monocalcium phosphate (P-1, no. 2); r²SCAN; C44 36.3 GPa; C55 39.8 GPa; C66 31.0 GPa; C14 1.4 GPa; C15 -2.7 GPa; C16 3.8 GPa